Within the study of a defect (r2SCAN+rVV10, against HSE06's band edges, with one trapped carrier's self-interaction removed), a Li-for-Zn substitution in ZnTlCl₃ in Pnma is found to have a defect's formation energy in mid-gap, under the growth that favours it of -0.09 eV.
Hg-1201 in P4/mmm was studied in r²SCAN, where its calculated least direct gap equals 1.26 eV.
hBN with C on B(0,0) B(1,1) B(2,0) N(0,-1) N(0,0) N(1,1) at (+1, 0)% strain was studied in ΔSCF with r2SCAN (spin-purified singlet), where its zero-phonon line equals 1.684 eV.
Within HSE, PbGe₂O₆ in P-31m is found to have a calculated least direct gap of 1.85 eV.